Computed values

compound & space group & case & theory & strain energy Es [meV atom⁻¹] & average in-plane stress (tensile positive) [GPa] \\
\hline
ordered GaSe0.625S0.375 & P3m1, trigonal & (0001)-plane biaxial strain: +0.5% & r2SCAN+D3(BJ) & 0.489 & 0.659 \\